Pd3Cu2Ag2 [C2/m]; r2SCAN meta-GGA; elastic constant C46: -5.7 GPa
orthorhombic GaZn₃Ba₂ [Fmmm, No. 69]; r2SCAN meta-GGA; N(EF): 0.92 per eV per atom
trigonal Cs₃BrCl₂ [P3̄m1, No. 164]; r²SCAN+rVV10; Vzz at the Br nucleus: 0.73 ×10²¹ V/m²; bromine electric field gradient (EFG) asymmetry parameter: 0.00; magnitude of e²qQ/h at the Br site: 5.48 MHz; position of the highest-frequency peak in the bromine NQR spectrum: 2.74 MHz; Vzz at the Cl nucleus: -0.134 ×10²¹ V/m²; chlorine electric field gradient (EFG) asymmetry parameter: 0.00
Pb7PoBr12 [R-3]; r²SCAN+rVV10; NN Pb–Br separation: 3.01 angstrom; NN Pb–Po separation: 3.26 angstrom
tetragonal InCu₂BaSe₄ [I4̄2m, No. 121]; r²SCAN+rVV10; average volume per atom: 24.9 Å^3/atom
cubic Mn₄LaP₁₂ [Im3̄, No. 204]; r2SCAN meta-GGA; average volume per atom: 14.9 Å^3/atom
Sm2Te4O11 [C2/c]; HSE06 hybrid DFT (remark: 4f levels left out); calculated minimum direct band gap: 4.79 eV; calculated E_gap with SO coupling: 4.61 eV; calculated lowest direct bandgap including spin-orbit interaction: 4.76 eV
orthorhombic NiHoSi₂ [Cmcm, No. 63]; r2SCAN meta-GGA; R(450 nm): 46 %; R(550 nm): 50 %; R(633 nm): 48 %; R(650 nm): 47 %
orthorhombic Au₃LaSr₂ [Cmmm, No. 65]; r2SCAN meta-GGA; R(450 nm): 17 %; R(550 nm): 60 %; R(633 nm): 65 %; R(650 nm): 63 %
tetragonal ZnSrPF [P4/nmm, No. 129]; r2SCAN meta-GGA; K0: 66 GPa
tetragonal ZnPt₂Mo [P4/mmm, No. 123]; r2SCAN meta-GGA; average volume per atom: 14.7 Å^3/atom
monoclinic ordered Ag₂Te₀.₅S₀.₅ [C2/c, No. 15]; r2SCAN meta-GGA; average QTAIM atomic volume of Ag: 21.0 Å^3; average QTAIM atomic volume of Te: 30.6 Å^3; average QTAIM atomic volume of S: 21.4 Å^3